Calculated properties

crystal, space group, case, functional, remark, result
third transition state of H2F3⁻ attack on the silicon nitride model cluster SiF3-N(SiH3)2 in aqueous solution (Si–N cleavage pathway), -, "3 further explicit waters, etchant at 1 mol/L, associative path; at this point: 3 H transfers", ωB97M-V/SMD//B3LYP-D4, -, WBI of the Si–N bond to the leaving group 0.51; IAO charge on the central Si atom 1.96 e; charge of the departing N atom in the intrinsic atomic orbital basis -1.27 e
alpha-Ti, P63/mmc, "interstitial H, in the lowest form on its migration path", RPBE, a rival form or path lies close; the same calculation in PBEsol missed its lab check, Ω_rel 1.7 Å^3